Simulation summary

With r2SCAN+rVV10, we obtain for C16H14N2O4S (P-1) a 2p orbital population per C atom (occupied states) of 2.7, an occupied C 2p band centre relative to the VBM of -5.00 eV, a 1s orbital population per H atom (occupied states) of 0.7, an occupied H 1s band centre relative to the VBM of -5.88 eV, a 2p orbital population per O atom (occupied states) of 4.7 and an occupied O 2p band centre relative to the VBM of -3.86 eV.